Q: What does r²SCAN give for a (101) slab of La2Sc4Ge3O2 (I4/mmm, tetragonal) (12.6 Å film)?
A: The mean distance to the closest neighbouring atom is 2.420 angstrom, the slab thickness between the outermost nuclei is 11.94 angstrom and the shortest interatomic distance is 2.142 angstrom.

Task: estimate the HSE06 result for a (001) slab of LaCrF6 (Fm-3m, cubic) (8.4 Å film).
Answer: mean distance to the closest neighbouring atom 1.945 angstrom, slab thickness between the outermost nuclei 8.070 angstrom and shortest interatomic distance 1.778 angstrom

Task: estimate the r²SCAN+rVV10 result for a 2D slab of TiSnPtSe6 (P312, trigonal) (2 layers).
Answer: mean distance to the closest neighbouring atom 2.534 angstrom, z_max − z_min of the atomic positions 9.109 angstrom and average layer-to-layer distance 6.130 angstrom

Q: What does r²SCAN give for the (110) surface of RhNiZn2 (Fm-3m) (6.2 Å film)?
A: The mean distance to the closest neighbouring atom is 2.491 angstrom, the slab thickness between the outermost nuclei is 4.270 angstrom and the shortest interatomic distance is 2.430 angstrom.

Q: What does PBEsol give for the (100) surface of UPb2 (Cmmm) (9.0 Å film)?
A: The mean distance to the closest neighbouring atom is 2.940 angstrom, the slab thickness between the outermost nuclei is 7.959 angstrom and the shortest interatomic distance is 2.387 angstrom.

Task: estimate the PBEsol result for a (110) slab of RhCo (P4mm, tetragonal) (3.7 Å film).
Answer: mean distance to the closest neighbouring atom 2.386 angstrom, slab thickness between the outermost nuclei 1.874 angstrom and shortest interatomic distance 2.269 angstrom

Q: What does PBEsol give for the (001) surface of LaZr2Sn (Cmcm) (4.4 Å film)?
A: The mean distance to the closest neighbouring atom is 3.011 angstrom, the slab thickness between the outermost nuclei is 2.092 angstrom and the shortest interatomic distance is 2.899 angstrom.

Task: estimate the HSE06 result for the (10-10) surface of Ba2MgF6 (P-3m1) (19.9 Å film).
Answer: mean distance to the closest neighbouring atom 2.156 angstrom, slab thickness between the outermost nuclei 18.44 angstrom and shortest interatomic distance 1.934 angstrom

Q: What does r²SCAN give for a (100) slab of Tl2TiO3 (Pnma, orthorhombic) (6.3 Å film)?
A: The mean distance to the closest neighbouring atom is 2.031 angstrom, the slab thickness between the outermost nuclei is 5.867 angstrom and the shortest interatomic distance is 1.796 angstrom.

Task: estimate the r²SCAN result for the (110) surface of MgV2Ir3 (P4/mmm) (9.9 Å film).
Answer: mean distance to the closest neighbouring atom 2.548 angstrom, slab thickness between the outermost nuclei 8.800 angstrom and shortest interatomic distance 2.427 angstrom

Task: estimate the PBEsol result for a (110) slab of CrNiN2 (I-42d, tetragonal) (4.5 Å film).
Answer: mean distance to the closest neighbouring atom 1.760 angstrom, slab thickness between the outermost nuclei 3.232 angstrom and shortest interatomic distance 1.663 angstrom

Task: estimate the r²SCAN result for a (001) slab of Pt2AuAg8 (C2/m, monoclinic) (12.2 Å film).
Answer: mean distance to the closest neighbouring atom 2.782 angstrom, slab thickness between the outermost nuclei 11.70 angstrom and shortest interatomic distance 2.720 angstrom

Task: estimate the PBEsol result for a (010) slab of RhNiCu2 (C2/m, monoclinic) (3.8 Å film).
Answer: mean distance to the closest neighbouring atom 2.421 angstrom, slab thickness between the outermost nuclei 2.439 angstrom and shortest interatomic distance 2.278 angstrom

Task: estimate the r²SCAN+rVV10 result for a sheet of NiCl2 (P63mc) (1 layer).
Answer: mean distance to the closest neighbouring atom 2.390 angstrom, z_max − z_min of the atomic positions 2.644 angstrom and cell length a 3.448 angstrom

Task: estimate the r²SCAN result for a (110) slab of VMnFeAl (F-43m, cubic) (6.0 Å film) (remark: doubtful).
Answer: mean distance to the closest neighbouring atom 2.459 angstrom, slab thickness between the outermost nuclei 4.545 angstrom and shortest interatomic distance 2.425 angstrom

Task: estimate the r²SCAN result for a (10-10) slab of Ti3TaSn2 (P-3m1, trigonal) (16.1 Å film).
Answer: mean distance to the closest neighbouring atom 2.765 angstrom, slab thickness between the outermost nuclei 15.19 angstrom and shortest interatomic distance 2.702 angstrom